compound  space group  system  method  result
rhombohedral BaAc2Th2O8  No. 166  start: r²SCAN  G0W0@r2SCAN  lowest direct r2SCAN+G0W0 bandgap 4.91 eV; G₀W₀/r²SCAN gap difference Eg(direct) − Eg(fundamental) 0.18 eV
VReO6  Cm  -  hybrid DFT (HSE06)  computed min. direct gap 2.90 eV